{"compound": "trigonal GaSnSb", "space_group": "P-3m1, no. 164", "method": "r2SCAN+rVV10", "average volume per atom [Å3/atom]": 30.8}